Simulation summary

Formula & Symmetry & Case & Method & Distance from the Fe atom to its nearest neighbour, Se (charge +1) [Å] & Displacement of the Fe atom from the lattice site (charge +1) [Å] & Distance from the Fe atom to its nearest neighbour, Se (charge 0) [Å] & Displacement of the Fe atom from the lattice site (charge 0) [Å] \\
\hline
cubic Zn$_7$MgSe$_8$ & #216 & Fe-for-Zn substitution, ordered-alloy host, Wyckoff position 24g, coordinated by 4 Se atoms (mean bond length 2.46 Å) & DD-RSH-CAM & 2.42 & 0.01 & 2.51 & 0.01 \\